{"compound": "SrO-terminated, hydroxylated and reconstructed tetragonal SrTiO3(001) surface with two-Sr-bridging OH and lattice OH, after exchanging 5.0 OH per nm² for F", "system": "lateral cell area of 1.21 nm²", "method": "r²SCAN+rVV10", "remark": "from a provisional projection", "mean ICOHP per F–Sr bond, added F with 2 Sr neighbours [eV]": -1.13, "ICOBI bond index of the F–Sr bonds, averaged over added F with Sr coordination number 2": 0.13}